In2CoLaTe (P4/mmm) | r²SCAN+rVV10 | R(450 nm): 49 % | R(550 nm): 44 % | R(633 nm): 45 % | R(650 nm): 46 %
ordered Hf0.25Zr0.75Al2 (P3m1) | DFT-r2SCAN | R(450 nm): 54 % | R(550 nm): 55 % | R(633 nm): 55 % | R(650 nm): 55 %
Sn3GaPd12 (P4/mmm) | DFT-r2SCAN | R(450 nm): 63 % | R(550 nm): 66 % | R(633 nm): 67 % | R(650 nm): 67 %
RhCoW2 (I4/mmm) | DFT-r2SCAN | R(450 nm): 60 % | R(550 nm): 63 % | R(633 nm): 64 % | R(650 nm): 64 %
PdAgZn14 (P4/mmm) | DFT-r2SCAN | R(450 nm): 72 % | R(550 nm): 81 % | R(633 nm): 81 % | R(650 nm): 81 %
Rh5Ti2Hf (Pbam) | DFT-r2SCAN | R(450 nm): 59 % | R(550 nm): 56 % | R(633 nm): 58 % | R(650 nm): 58 %
GaPtCoMn (F-43m) | DFT-r2SCAN | R(450 nm): 45 % | R(550 nm): 49 % | R(633 nm): 39 % | R(650 nm): 38 %
GaRh2Sr2 (C2/c) | DFT-r2SCAN | R(450 nm): 48 % | R(550 nm): 52 % | R(633 nm): 51 % | R(650 nm): 50 %